Calculated properties

[r²SCAN+rVV10] NiSi(010) (clean surface, Pnma indexing, b = shortest axis), surface Ni atom (bonded to 4 Si, and to Cl of the adsorbate; 0.2 Å above the adsorbate-free surface's top heavy atom) beside intact adsorbed AlCl3, coverage 0.89 per nm² (remark: the thin slab distorts; the surface is metastable, as it has a lower form): d_min(Ni–Si) = 2.24 Å, maximum bond distance r_max(Ni–Si) = 2.37 Å, Ni(surface)-Cl(adsorbate) bond distance = 2.38 Å